We ran hybrid DFT (HSE06) on a Si dangling bond (three C back bonds) near the interface of SiO<sub>2</sub> with the polar faces of 4H-SiC (0.8 Å into the 4H-SiC from interface 1, the Si face, (0001), of 4H-SiC against SiO2, total charge 0, reaction: among the atoms of Si-H + H2S, a step that breaks Si-H and S-H and forms Si-H, Si-S and O-H) (remark: one path at one site in one model; a more direct path may be much lower; not checked against measurements) and found that its energy at the top of the reaction barrier, taking the isolated uncharged passivated site plus H<sub>2</sub>S in vacuum as zero is 2.41 eV.
We ran hybrid DFT (HSE06) on a Si dangling bond (backed by three Si, a model of the Pb1 centre) near the interface of SiO<sub>2</sub> on (001) silicon (0.6 Å into the Si from interface 2, total charge 0, reaction: Si-H + H2S → Si-SH + H2) (remark: one path at one site in one model; not checked against measurements) and found that its energy at the top of the reaction barrier, taking the isolated uncharged passivated site plus H<sub>2</sub>S in vacuum as zero is 2.70 eV and its product-state energy referenced to the isolated neutral passivated defect and gaseous H<sub>2</sub>S is 0.78 eV.